Calculated properties

## SiTe4Tl2Zn in I-42m, tetragonal, (100)-oriented surface, 12.5 Å film
DFT (LDA) results
ionization potential (IP): 5.46 eV

## AgScSe2 in P-3m1, trigonal, (10-10)-oriented surface, 16.7 Å film
DFT-PBEsol results
ionization potential (IP): 5.27 eV

## MgZn2SSe2 in P3m1, (11-20) surface, 8.0 Å film
DFT-HSE06 results
ionization potential (IP): 6.58 eV

## Li2S in Pnma, orthorhombic, (010)-oriented surface, 9.4 Å film
rVV10 results
ionization potential (IP): 5.17 eV

## GaAlP2 in C2/m, (100) surface, 6.4 Å film
r2SCAN+D4 results
ionization potential (IP): 5.81 eV

## BiFO3S in P21/m, monoclinic, (110)-oriented surface, 7.6 Å film
DFT-PBEsol results
ionization potential (IP): 6.28 eV

## B4CO4, thin film exposing the (110) face, about 12 Å thick (on the ordered crystal's own axes)
DFT-HSE06 results
ionization potential (IP): 7.98 eV

## IO2PbSb, thin film exposing the (110) face, about 11 Å thick (on the ordered crystal's own axes)
DFT (LDA) results
ionization potential (IP): 6.08 eV

## IOSc, bromine incorporated on the iodine sublattice (2-fold site) in a sheet, 12.5% Br
HSE12 results
remark: doubtful
ionization potential (IP): 6.59 eV

## beta-CuI in P-3m1, trigonal, atomically thin sheet, 1 layer
v2-sregTM results
ionization potential (IP): 4.92 eV
lab value: CuI (F-43m): ionisation energy = 6 eV (photoemission threshold)

## AcSe2Tl in R-3m, rhombohedral, (11-20)-oriented surface, 13.5 Å film
DFT-HSE06 results
ionization potential (IP): 4.54 eV

## AlNaSe2 in I-42d, tetragonal, (110)-oriented surface, 9.4 Å film
MVS results
ionization potential (IP): 6.06 eV

## Pb6STe5 in P-3m1, trigonal, (10-10)-oriented surface, 11.7 Å film
DFT-PBEsol results
ionization potential (IP): 4.60 eV

## Cl6HfLi2, bromine incorporated on the chlorine sublattice in a sheet, 1 in 24
DFT-r2SCAN results
ionization potential (IP): 8.25 eV

## Hf4S10Sn in C2/m, monoclinic, atomically thin sheet, 2 layers
MS1 results
ionization potential (IP): 6.75 eV

## ReTe2 in P-1, triclinic, atomically thin sheet, 1 layer
DFT (LDA) results
ionization potential (IP): 4.84 eV

## CdCl6IrRb in P312, trigonal, (11-20)-oriented surface, 13.0 Å film
DFT-HSE06 results
ionization potential (IP): 7.21 eV

## Ca2CrNbO6 in P21/c, monoclinic, (010)-oriented surface, 5.5 Å film
HSE12 results
remark: not the ground state
ionization potential (IP): 5.85 eV

## Ga2SeS in R3m, sheet, 2 layers
DFT (LDA) results
remark: doubtful
ionization potential (IP): 6.09 eV

## Cl2HLa in R3m, rhombohedral, atomically thin sheet, 2 layers
rVV10 results
remark: doubtful
ionization potential (IP): 7.70 eV

## Ca5S6Sr in C2/m, monoclinic, (010)-oriented surface, 6.0 Å film
HISS results
ionization potential (IP): 4.91 eV

## BaSbTl in P63mc, hexagonal, (10-10)-oriented surface, 8.4 Å film
HISS results
ionization potential (IP): 3.36 eV

## Br3CaTl in P21/m, monoclinic, atomically thin sheet, 2 layers
r2SCAN+rVV10 results
ionization potential (IP): 6.64 eV

## CaBi2O4 in Fdd2, (010) surface, 6.0 Å film
SOGGA results
ionization potential (IP): 5.26 eV